Calculated properties

[optB88-vdW] Hf3Zn2Pb [P4/mmm]: density of states within about 0.4 eV of the Fermi level = 0.708 states/eV per atom
[rev-vdW-DF2] Pd7Au [Fm-3m], Co_Pd defect (next to 2 Au and 10 Pd), 14.3% Co doping: density of states within about 0.4 eV of the Fermi level = 1.442 states/eV per atom, largest spin moment on one atom = 2.117 μB